According to HSE06 hybrid DFT, Bi2CdTiO6 (R3) has a theoretical least direct gap of 4.12 eV, a theoretical band gap with spin-orbit coupling of 3.53 eV and a density of 8.01 g/cm³.

According to r2SCAN meta-GGA, TiCuGa2 (P4/mmm) has a density of 7.29 g/cm³, a cohesive energy of 3.85 eV/atom and a states at Fermi level of 0.445 per eV per atom.